Calculated properties

## rhombohedral WSiC2 in R3m, neutral carbon vacancy defect (3-fold site), 28-atom cell
PBE results
near-Fermi-level density of states (DOS, window half-width ≈ 0.4 eV): 0.327 states/eV per atom

## tetragonal Ti2Nb2CN3 in I4/mmm, phosphorus-on-nitrogen substitution (next to 2 Nb and 4 Ti), 1 in 12
LDA results
substitution energy E_sub: 3.62 eV

## corundum-type Ga2O3, (0001)-oriented surface, 9.0 Å film
HSE06@PBE results
computed electronic band gap: 4.63 eV
observed: bulk Ga2O3 (α, corundum, R-3c): band gap = 5.1 eV

## rhombohedral GaBN2 in R3m, (11-20)-oriented surface, 8.6 Å film
HSE06@PBE results
IP: 6.11 eV

## monoclinic ordered Sb2Se1.5Te1.5 in C2/m, (010)-oriented surface, 8.3 Å film
LDA results
remark: doubtful: it includes the strain energy of another functional's geometry
surface energy γ: 0.45 J/m^2

## rhombohedral InGaZnO4 in R3m
HSE06 results
computed electronic band gap: 2.96 eV
observed: InGaZnO4 (R-3m): band gap = 3.5 eV (single crystal)

## cubic La3YAl4O12 in Im-3m
PBEsol results
remark: doubtful: the cell and its end members may not have kept one structure
mixing enthalpy with respect to Pm-3m LaAlO3 and Pm-3m YAlO3: 3.047 meV atom⁻¹

## hexagonal ordered Hf0.5Zr0.5 in P-6m2, (11-20)-oriented surface, 7.9 Å film
PW91 results
remark: doubtful: it includes the strain energy of another functional's geometry
surface energy γ: 1.76 J/m^2